r2SCAN run on hexagonal TiAl(112̄0) surface (P6̄m2, hexagonal), d_slab = 7.1 Å finished: electron work function = 3.39 eV
LDA run on CdCl2-type NiI2 (R-3m), sheet, 1 layer (remark: not the ground state) finished: electron affinity (EA) = 5.10 eV
MS2 run on trigonal NbSi₃C₄ (P3m1, trigonal), Ga dopant on a Nb site (Ga_Nb), substitution level 1/4 finished: density of states N(E) averaged over approximately EF ± 0.4 eV = 0.137 states/eV per atom
r2SCAN run on hexagonal Ba₂H₃NO₆ (P6̄2m, hexagonal), K dopant on a Ba site (K_Ba), substitution level 1/4 finished: lattice parameter a = 6.904 Å, length of lattice vector c = 3.801 Å, average bond length at the dopant site (15 nearest neighbors) = 2.934 Å, relative change in mean atomic volume = -0.807 %
PBE run on orthorhombic ZrIn₂N₃ (Immm, orthorhombic) finished: volume = 13.5 Å³ per atom
SevenNet-l3i5+D3(BJ) (machine-learned potential) run on WSSe (R3m) finished: formation enthalpy = -0.77 eV/atom
HSE06@PBE run on BaSnF₄, nanosheet finished: theoretical widest DOS gap near the Fermi level EF = 5.009 eV, theoretical energy separation between the highest filled and lowest empty states = 5.009 eV
r2SCAN+rVV10 run on orthorhombic ScTaRu₂Si₂ (Pmn2₁, orthorhombic) finished: density of states N(E) averaged over approximately EF ± 0.4 eV = 0.443 states/eV per atom
PBE+D3 run on hexagonal Al₄AsPS₃ (P6̄m2, hexagonal) finished: density of states N(E) averaged over approximately EF ± 0.4 eV = 0.156 states/eV per atom
PBE+rVV10L run on monoclinic Hf₂Se₃S (Cm, monoclinic), nanosheet, N = 3 layers finished: electron affinity (EA) = 5.15 eV
LDA run on monoclinic Ge₂Si₃O₁₀ (C2, monoclinic), Al dopant on a Ge site (Al_Ge), substitution level 1/4 (remark: doubtful) finished: cell spin magnetic moment = 0.000 μB, largest local spin magnetic moment μ_spin = 0.000 μB
r2SCAN run on monoclinic HfGeSn₄N₈ (Pm, monoclinic) finished: mass density = 6.239 g/cm3, mean NN distance = 1.978 Å, lattice parameter a = 8.533 Å, b-axis lattice constant = 3.392 Å, length of lattice vector c = 8.731 Å, angle β between the conventional lattice vectors a and c = 118.0 °
PBE+D3(BJ) run on InGa3S4 (P3m1), Pb substituting for In, 1 in 4 finished: theoretical widest DOS gap near the Fermi level EF = 0.380 eV, theoretical energy separation between the highest filled and lowest empty states = 0.000 eV
r2SCAN run on diamond-cubic Ge (Fd-3m), (001) surface, 13.0 Å film, hydrogen-capped finished: electron affinity (EA) = 3.82 eV
PET-OMat-S (machine-learned potential) run on SnGeSi5C5 (Cm) finished: highest zone-center phonon frequency of the computed cell = 1044 cm⁻¹
r2SCAN run on CuAl2-type AgIn₂ finished: density of states N(E) averaged over approximately EF ± 0.4 eV = 0.397 states/eV per atom